{"compound": "triclinic Cu₂WO₄", "space_group": "P1̄", "method": "Boltzmann equation in r2SCAN", "remark": "relaxed again to a b axis 6% shorter than its try's", "share of the lattice thermal conductivity that is tunnelling between modes at 300 K by the Boltzmann equation in r2SCAN [%]": 30.19, "ratio of the best direction's lattice thermal conductivity to the worst's at 300 K by the Boltzmann equation in r2SCAN": 2.33, "lattice thermal conductivity in its worst direction at 300 K by the Boltzmann equation in r2SCAN [W/(m K)]": 0.72, "mean width of the phonons, as a share of their frequency, at 300 K by the Boltzmann equation in r2SCAN [%]": 4.01, "mean lattice thermal conductivity at 300 K by the Boltzmann equation in r2SCAN [W/(m K)]": 1.20}